In experiments on TaN (phase not stated), the formation enthalpy is -252.3 kJ/mol (298 K). When ε-TaN (P-62m) is calculated with revPBE (remark: doubtful: it includes the strain energy of another functional's geometry), the heat of formation is -0.99 eV per atom.
Experimentally, Fe2B (I4/mcm) has a formation enthalpy of -71.13 kJ/mol, or -0.2457 eV/atom (298 K). When Fe2B (I4/mcm) is calculated with PBEsol, the heat of formation is -0.38 eV per atom.
As measured, SiO2 (alpha quartz, P3121) has a formation enthalpy of -910.94 kJ/mol, or -3.1471 eV/atom. When SiO2 (Pna2_1) is calculated with r2SCAN (remark: doubtful: it includes the strain energy of another functional's geometry), the heat of formation is -3.05 eV per atom.
We ran PBE on Ca2Pt3O8 (R-3m) and found that its heat of formation is -1.38 eV per atom.
We ran PBEsol on Fe2CoNi (Cmcm) (remark: doubtful: it includes the strain energy of another functional's geometry) and found that its heat of formation is 0.05 eV per atom.
We ran PBE on Ti2CrMo3N6 (P-31m) and found that its heat of formation is -0.84 eV per atom.
We ran r2SCAN on KNa2SbS4 (I-42m) and found that its heat of formation is -1.00 eV per atom.
We ran optB88-vdW on MoReS2Se2 (Cm) (remark: doubtful: it includes the strain energy of another functional's geometry) and found that its heat of formation is -0.56 eV per atom.
When an atomically thin sheet of Al2In3GaSe6 is calculated with PBEsol, the heat of formation is -0.56 eV per atom.
When MoW5C3Si3 (P31m) is calculated with PBEsol, the heat of formation is -0.07 eV per atom.
We ran PET-MAD-S 1.6 (machine-learned potential) on TiNbCN (C2/m) and found that its heat of formation is -1.27 eV per atom.
When Pd2InAs (Pmn2_1) is calculated with WC (remark: doubtful: it includes the strain energy of another functional's geometry), the heat of formation is -0.45 eV per atom.
When ordered Au2PbAs0.5PSb0.5 (Cm) is calculated with PBEsol, the heat of formation is 0.01 eV per atom.
In experiments on GaPO4 (P3121), the formation enthalpy is -1413 kJ/mol (trigonal). When berlinite-type GaPO4 is calculated with LDA, the heat of formation is -2.46 eV per atom.
When InAl4GaAs6 (P3m1) is calculated with LDA (remark: doubtful: it includes the strain energy of another functional's geometry), the heat of formation is -0.38 eV per atom.
When ReMoP2I2 (Pmc2_1) is calculated with r2SCAN (remark: doubtful: it includes the strain energy of another functional's geometry), the heat of formation is 0.03 eV per atom.
When spinel CdIn2O4 (Fd-3m) is calculated with SevenNet-0+D3(BJ) (machine-learned potential), the heat of formation is -1.55 eV per atom.
We ran PBEsol on HgGeSb2 (R3m) and found that its heat of formation is 0.17 eV per atom.
We ran PBEsol on ordered GeS0.25Se0.25Te0.5 (Cm) and found that its heat of formation is -0.16 eV per atom.
When Te2S (C2) is calculated with PBE+D3(BJ), the heat of formation is -0.03 eV per atom.
When Na2Pb7 (P-3m1) is calculated with PET-OMAD-S (machine-learned potential) (remark: doubtful: it relaxed to a cell whose proportions differ from the given one's by over 8%), the heat of formation is -0.02 eV per atom.
When IrPtGe2 (Pmc2_1) is calculated with PBE, the heat of formation is -0.43 eV per atom.
We ran PBE on ordered PdSi0.25Ge0.75 (I4mm) and found that its heat of formation is -0.41 eV per atom.
We ran PBE+D3(BJ) on SnMoSeS3 (Pm) and found that its heat of formation is -0.52 eV per atom.